Computed values

Crystal, Space group, Method, Average distance from the As site to its 4 nearest neighbors [Å]
Al2As2InSb, Cm, DFT-r2SCAN, 2.542